According to transition-state theory on rev-vdW-DF2//r2SCAN+rVV10, the reaction SiH3CH3(g) → SiH2CH3* + H* (dissociative adsorption) at facing atoms of two dimer rows (bare Si and bare Si) on clean (001) surface of silicon with 2×1 periodicity (2.36 nm² cell) (remark: r2SCAN+rVV10 missed its lab check on barriers; a lower path may exist; a state with two lone dangling bonds may have a lower, spin-polarized form) has a log10 of the rate of crossing the barrier in s⁻¹ (from the gas at 1 Torr, per free site, 400 °C) of 4.7, a log10 of the rate of crossing the barrier in s⁻¹ (from the gas at 1 Torr, per free site, 600 °C) of 4.0, a log10 of the rate of crossing the barrier in s⁻¹ (from the gas at 1 Torr, per free site, 800 °C) of 3.6, a log10 of the rate of crossing the barrier in s⁻¹ (from the gas at 1 Torr, per free site, 1000 °C) of 3.4, a log10 of the rate constant of crossing the barrier in s⁻¹ (from the adsorbed state, 400 °C) of 11.7 and a log10 of the rate constant of crossing the barrier in s⁻¹ (from the adsorbed state, 600 °C) of 11.8. At the transition-state theory on HSE06-D3(BJ)//r2SCAN+rVV10 level, the reaction O-Hf(C5H5)(NMe2)2* + O3 → O-Hf(NMe2)2(C5H5O3)* (oxidant's insertion; following O-H* + HfCp(NMe2)3 → O-Hf(C5H5)(NMe2)2* + HNMe2; the grafted Hf is bonded to one O of the surface) on α-cristobalite SiO2(101) with 4.9 single silanols per nm² (1.63 nm² cell) (remark: not checked against measurements; a lower path may exist; a spin crossing wasn't calculated; one determinant describes ozone poorly) shows a log10 of the rate of crossing the barrier in s⁻¹ (from the gas at 1 Torr, per free site, 100 °C) of -2.6, a log10 of the rate of crossing the barrier in s⁻¹ (from the gas at 1 Torr, per free site, 200 °C) of -1.9, a log10 of the rate of crossing the barrier in s⁻¹ (from the gas at 1 Torr, per free site, 300 °C) of -1.3 and a log10 of the rate of crossing the barrier in s⁻¹ (from the gas at 1 Torr, per free site, 400 °C) of -1.0. At the transition-state theory on rev-vdW-DF2//r2SCAN+rVV10 level, the reaction H2O(g) → OH* + H* (dissociative adsorption) at the two atoms of one dimer (bare Ge and bare Ge) on clean (001) surface of silicon with 2×1 periodicity (2.36 nm² cell) (remark: r2SCAN+rVV10 missed its lab check on barriers) shows a log10 of the rate of crossing the barrier in s⁻¹ (from the gas at 1 Torr, per free site, 400 °C) of 0.3, a log10 of the rate of crossing the barrier in s⁻¹ (from the gas at 1 Torr, per free site, 600 °C) of 0.8, a log10 of the rate of crossing the barrier in s⁻¹ (from the gas at 1 Torr, per free site, 800 °C) of 1.1 and a log10 of the rate of crossing the barrier in s⁻¹ (from the gas at 1 Torr, per free site, 1000 °C) of 1.4. At the transition-state theory on rev-vdW-DF2//r2SCAN+rVV10 level, the etch step (*N)2SiF2 + H2O(g) → (*N)SiF2(OH) + *NH (H2O breaking the Si-N back bond; once the site has reacted with 1 HF; the site also has a dative bond to *NH2) on NH2/NH-terminated β-Si3N4(0001) (6.0 and 6.0 nm⁻², respectively) (1.50 nm² cell) (remark: r2SCAN+rVV10 missed its lab check on barriers; a higher saddle may lie on the way) shows a log10 of the rate of crossing the barrier in s⁻¹ (from the gas at 1 Torr, per free site, 25 °C) of -6.3, a log10 of the rate of crossing the barrier in s⁻¹ (from the gas at 1 Torr, per free site, 250 °C) of -3.0, a log10 of the rate of crossing the barrier in s⁻¹ (from the gas at 1 Torr, per free site, 600 °C) of -1.2, a log10 of the rate constant of crossing the barrier in s⁻¹ (from the adsorbed state, 25 °C) of -3.8, a log10 of the rate constant of crossing the barrier in s⁻¹ (from the adsorbed state, 250 °C) of 2.9 and a log10 of the rate constant of crossing the barrier in s⁻¹ (from the adsorbed state, 600 °C) of 6.4.